Crystal & Space group & Case & Theory & Remark & Result & lab value \\
\hline
cubic YB6 & Pm-3m, No. 221 & (111) slab & RPBE & on (111), next to B and Y, at a higher saddle than the lowest, with the bond at 1.75 Å & transition-state energy for splitting N2 in RPBE 1.97 eV & - \\
tetragonal RbPb2I5 & I4/mcm, No. 140 & - & G0W0 from r2SCAN & - & computed excess of the least direct gap over the band gap by G0W0, before the exciton 0.09 eV & - \\
tetragonal ScZr2Te2 & I4/mmm, No. 139 & - & r2SCAN+rVV10 & - & energy of formation -0.81 eV/atom & - \\
trigonal Ti2CS2 & P-3m1, No. 164 & - & r²SCAN & - & volume 15.7 Å³/atom & - \\
orthorhombic Ta2W4PdAu & Pmma, No. 51 & (001) slab & r²SCAN & - & adsorption energy of whole H2O in r2SCAN -0.41 eV & - \\
monoclinic Mg6ZnAlSbTe7 & Pm, No. 6 & - & r2SCAN+rVV10 & - & shear modulus 16 GPa; Young's modulus 42 GPa & - \\
orthorhombic TlVO3 & Pbcm, No. 57 & - & r2SCAN+U+rVV10 & - & volume 16.1 Å³/atom & - \\
monoclinic MnAl7Nb8O31F & Pm, No. 6 & - & r²SCAN & - & energy of formation -3.03 eV/atom & - \\
monoclinic LiBC8 & C2/m, No. 12 & - & r²SCAN & - & density 2.01 g/cm³; energy above competing phases 39 meV/atom; cohesive energy 6.96 eV/atom; states at Fermi level 0.01 per eV per atom & - \\
LaTi26Tc27 & Pm-3m & - & r²SCAN & - & net moment 0.00 μB/atom & - \\
Sr16CrTe15O64 & P2 & - & HSE & - & computed band gap with spin-orbit coupling 2.79 eV & - \\
Na2CuSbSe4 & I-4 & (101) surface & r²SCAN & perhaps lowered by a distortion & surface energy 0.31 J/m2 & - \\
orthorhombic ZnSnP2 & Pmc21, No. 26 & - & r²SCAN & - & density 4.52 g/cm³; energy above competing phases 11 meV/atom; cohesive energy 3.14 eV/atom & ZnSnP2 (chalcopyrite, I-42d): density = 4.527 g/cm³ (X-ray) \\
orthorhombic AcSi & Cmcm, No. 63 & - & RPA on RPBE's orbitals, for r2SCAN+rVV10's lowest face & - & surface energy by the RPA 0.79 J/m² & - \\
tetragonal MgV2O4 & I41/amd, No. 141 & (110) slab & r²SCAN & - & surface energy 1.48 J/m2 & - \\
monoclinic K9Sc6Sb7Se24 & C2/m, No. 12 & neutral point defect V_Sc & r2SCAN+rVV10 & - & change of the net moment by a vacancy 0.00 μB & - \\
monoclinic Li3B13N13 & Pm, No. 6 & (201) slab & r2SCAN+rVV10 & - & surface energy 0.36 J/m2 & - \\
orthorhombic Bi2Ti2O7 & Ima2, No. 46 & point defect H_i & the study of a defect in HSE06 (with r2SCAN's lattice and size correction) & - & interstitial hydrogen's donor level below the conduction-band bottom, by HSE06 0.54 eV; defect's acceptor level by HSE06, above the valence-band top 3.27 eV; defect's deepest level by HSE06, from the nearer band edge 0.54 eV; formation energy of interstitial H⁺ at the valence-band top, from H2 gas, by HSE06 -1.83 eV & - \\
tetragonal NaCuZnSiS4 & I-4, No. 82 & - & r²SCAN & - & net moment 0.00 μB/atom & - \\
cubic Hf3N4 & I-43d, No. 220 & - & r²SCAN & - & shear modulus 117 GPa; Young's modulus 298 GPa & - \\
Tl3MgCdTa3O14 & R-3m & - & DD-RSH-CAM with spin-orbit coupling & - & computed excess of the least direct gap over the band gap by DD-RSH-CAM 0.16 eV & - \\
monoclinic La4Ti3O12 & P21/c, No. 14 & - & r²SCAN & - & energy of formation -3.60 eV/atom & - \\
monoclinic Cr4C3 & C2/m, No. 12 & - & GGA-PBEsol & - & energy of formation -0.07 eV/atom & - \\
tetragonal SrCaSi & P4/nmm, No. 129 & - & r2SCAN+rVV10 & - & shear modulus 22 GPa; Young's modulus 54 GPa & - \\
triclinic K2SnO2 & P-1, No. 2 & - & HSE & - & computed band gap 2.24 eV & - \\
cubic Y3NiAl3TiO12 & Ia-3, No. 206 & - & r²SCAN & - & density 4.76 g/cm³; energy above competing phases 26 meV/atom; cohesive energy 6.67 eV/atom & - \\
La3SbSe3 & R3c & elements: metals & r²SCAN & - & energy of the cheapest swap of two unlike atoms 6.60 eV & - \\
rhombohedral Bi16Se3 & R-3m, No. 166 & - & optB88-vdW & - & computed band gap 0.00 eV & - \\
rhombohedral Sc2Mo3O12 & R-3c, No. 167 & (01-12) slab & r²SCAN & - & surface energy 0.36 J/m2 & - \\
rhombohedral NaTi3VO3 & R3m, No. 160 & - & r2SCAN+rVV10 & - & bulk modulus 154 GPa & - \\
Rb2NiAs2 & Cmcm & element: Ni & r2SCAN+U+V & - & mean U by linear response in r2SCAN 9.60 eV; mean V to the ligands by linear response in r2SCAN 0.38 eV & - \\
Sr2Zr5N8 & C2/m & - & r²SCAN & - & volume 14.6 Å³/atom & - \\